Simulation summary

DFT-PBE gives a neutral Ag self-interstitial in orthorhombic Au2Ag (space group #71) (27-atom cell, Ag-rich) (remark: doubtful: it includes the strain energy of another functional's geometry) an E_f of 7.63 eV.